formula; symmetry; system; theory; result
Ta3SiC4; P-43m; +0.75% shear strain between [001] and [110]; GGA-PBEsol; "average distance from each atom to its closest neighbor 1.975 Å; d_min(Ta–first shell) 2.079 Å; distance from Ta to its farthest first-shell neighbor 2.084 Å"
C54 TiGe2; Fddd; +5.4% shear strain between [010] and [001]; GGA-PBEsol; "average distance from each atom to its closest neighbor 2.600 Å; d_min(Ti–first shell) 2.600 Å; distance from Ti to its farthest first-shell neighbor 2.891 Å"
TiO2; Fd-3m; +2.25% biaxial strain in the (001) plane, other dimensions held; LDA; "average distance from each atom to its closest neighbor 1.822 Å; d_min(O–first shell) 1.822 Å; distance from O to its farthest first-shell neighbor 1.822 Å"
TaWRh3Cu; R3m; lattice fixed to that of TaWCo3Cu; LDA; "average distance from each atom to its closest neighbor 2.437 Å; average Rh-site bond length (6 nearest neighbors) 2.332 Å"
ordered InP0.5Sb0.5; Cm; -1.5% (001) biaxial strain, out-of-plane dimension fixed; LDA; "average distance from each atom to its closest neighbor 2.651 Å; d_min(P–first shell) 2.628 Å; distance from P to its farthest first-shell neighbor 2.758 Å"
bismuth telluride (Bi2Te3); -; 2D sheet; r²SCAN; "average distance from each atom to its closest neighbor 2.979 Å; distance between the outermost atomic planes 6.577 Å; lattice parameter a 4.391 Å; unit cell dimension b 11.02 Å; mean first-shell distance at the Te site 3.042 Å"
sodium lanthanum titanate (NaLaTi2O6); P4/mmm; lattice fixed to that of NaLaZr2O6; GGA-PBEsol; "average distance from each atom to its closest neighbor 2.206 Å; average Ti-site bond length (6 nearest neighbors) 2.058 Å"
ordered PbS0.5Se0.5; -; 2D sheet, under an in-plane biaxial strain of +1%; GGA-PBEsol; "average distance from each atom to its closest neighbor 2.716 Å; distance between the outermost atomic planes 2.767 Å; d_min(Se–first shell) 2.771 Å; distance from Se to its farthest first-shell neighbor 3.073 Å"